Calculated properties

V4C3N (Pm-3m, no. 221), neutral vacancy on the vanadium sublattice (v_V) (next to 4 C and 2 N), relative to the pure elements, supercell of 32 atoms; LDA (remark: doubtful: it includes the strain energy of another functional's geometry); ΔE_f 4.03 eV
LuBi2O4Cl (P4/mmm, no. 123), neutral vacancy on the chlorine sublattice (V_Cl), relative to the pure elements, supercell of 32 atoms; PET-OMat-S (machine-learned potential); ΔE_f 3.04 eV
SnBiSbTe4 (R3m, no. 160), neutral vacancy on the tellurium sublattice (V_Te) (next to 3 Bi), relative to the pure elements, supercell of 28 atoms; LDA (remark: doubtful: it includes the strain energy of another functional's geometry); ΔE_f 1.81 eV
HgBa2CuO4 (P4/mmm), neutral O vacancy (5-fold site), 32-atom cell, from the pure elements; LDA; ΔE_f 2.63 eV
Ga3AsSb2 (P3m1), neutral Cu interstitial, 24-atom cell, from the pure elements; optB88-vdW (remark: doubtful: it includes the strain energy of another functional's geometry); ΔE_f 1.90 eV
In2GaAlO6 (P-6m2, no. 187), neutral aluminum antisite on the indium site (Al_In), relative to the pure elements, supercell of 30 atoms; WC (remark: doubtful: it includes the strain energy of another functional's geometry); ΔE_f -2.55 eV
ordered Ta0.5Nb0.5N (P31m, no. 157), neutral vacancy on the nitrogen sublattice (V_N) (next to 3 Nb and 2 Ta), relative to the pure elements, supercell of 36 atoms; GGA-PBE; ΔE_f 3.17 eV
marcasite iron disulfide (Pnnm, no. 58), neutral vacancy on the iron sublattice (V_Fe), in the iron-rich limit, using a cell of 48 atoms; GGA-PBEsol; ΔE_f 3.49 eV
ordered Hf0.25Zr0.75O2 (I-42m, no. 121), neutral vacancy on the oxygen sublattice (V_O) (next to 2 Zr), relative to the pure elements, supercell of 24 atoms; r²SCAN (remark: doubtful: it includes the strain energy of another functional's geometry); ΔE_f 6.40 eV
tetragonal thallium indium diselenide (I4/mcm, no. 140), neutral thallium antisite on the indium site (Tl_In), relative to the pure elements, supercell of 32 atoms; r²SCAN (remark: doubtful: it includes the strain energy of another functional's geometry); ΔE_f 1.24 eV
AlHf2VO8 (I-4, no. 82), neutral vacancy on the hafnium sublattice (v_Hf) (site 1 of 2), relative to the pure elements, supercell of 24 atoms; vdW-DF-cx (remark: doubtful: it includes the strain energy of another functional's geometry); ΔE_f 16.18 eV
ordered W0.5Mo0.5S2 (P-6m2, no. 187), neutral sulfur interstitial (S_i), -3% biaxial (0001) strain, 24-atom supercell, elemental reference states; GGA-PBE (remark: doubtful: it includes the strain energy of another functional's geometry); ΔE_f 4.19 eV
InGa2AlS6 (R3, no. 146), neutral interstitial lithium (Li_i), relative to the pure elements, supercell of 30 atoms; r²SCAN (remark: doubtful: it includes the strain energy of another functional's geometry); ΔE_f -0.82 eV
Zn3GeO4 (R3m), neutral Ge vacancy, 32-atom cell, from the pure elements; PET-MAD-S 1.6 (machine-learned potential) (remark: doubtful: it includes the strain energy of another functional's geometry); ΔE_f -0.41 eV
TiNbRu2 (P4/mmm, no. 123), neutral vacancy on the titanium sublattice (V_Ti), relative to the pure elements, supercell of 32 atoms; MACE-MPA-0 (machine-learned potential); ΔE_f 2.48 eV
Hf5CN4 (R-3m), neutral N vacancy (site 1 of 2), 30-atom cell, from the pure elements; GGA-PBE; ΔE_f 3.15 eV